[r²SCAN+rVV10] W(110) whose terrace holds 0.9 Cl atoms per nm², etch step *WO2 + *Cl → WO2Cl(g) (the W is an adatom, and takes Cl from the terrace), 1.13 nm² cell (remark: the open-shell product is less sure): zero-point correction to the reaction energy (to the separated products) = -0.04 eV
[r²SCAN+rVV10] Si(111)-H surface (one H on each top Si atom) at an adsorbed HCl coverage of 5.2 per nm², 1.15 nm² cell (remark: a rebuilt layer, which a real surface needn't reach): number of broken back bonds in the cell = 6
[ωB97M(2)//PBE0-D3(BJ)] gas-phase reaction RuHF2 → RuF + HF (remark: not checked against measurements; spin-orbit coupling is treated only roughly): reaction enthalpy at 298 K = 188.8 kJ/mol
[RPBE] Co (Fm-3m, no. 225), bound vacancy–nitrogen pair, ferromagnetic, N next to 5 Co: vibrational energy ħω of N in the fixed host (lowest of three modes) = 54 meV, vibrational energy ħω of N in the fixed host (middle of three modes) = 70 meV, vibrational energy ħω of N in the fixed host (highest of three modes) = 70 meV
[RPBE on r²SCAN geometries] Au (Fm-3m, no. 225), Au-site Ti at the energy barrier top for 1/6[11-2] shear on (111) (remark: not checked against measurements): segregation energy (on the site nearest the fault plane, negative if bound) = 0.097 eV, segregation energy (on the lowest site near the fault, negative if bound) = 0.007 eV
[HISS] AlN, C at an interstitial site (C_{i}), net spin 2 μB at charge 0 and 1 μB at charge -1, in a metastable form at charge 0 (remark: the spin is unsure; such values missed their lab check): vertical emission energy if radiative (electron capture at charge 0) = 1.24 eV, vertical photoionization energy (electron release from charge -1) = 3.68 eV, vertical emission energy if radiative (hole capture at charge -1) = 2.94 eV, vertical photoionization energy (hole release from charge 0) = 5.38 eV
[PBE0-D3(BJ)//ωB97X-D3(BJ)] gaseous CH3Cl, name: chloromethane: vertical ionization energy = 11.18 eV, adiabatic ionization energy = 11.01 eV
[r²SCAN-D4/SMD//B3LYP-D4] aqueous-phase Si-N cleavage by HF + AcOH in Si(NH2)2F-NHSiH3 (SiN cluster model), 3 further explicit waters, etchant at 1 mol/L, its parts already together, associative path (remark: this method missed its lab check; the change with temperature is unreliable; probably overstates the barrier, as another protonated group would leave first; ωB97M-V's Si-N barriers are far below those from measured etch rates): log10 of the Eyring rate per bond in s⁻¹ (80 °C, 1 mol/L of preassociated etchant) = 5.9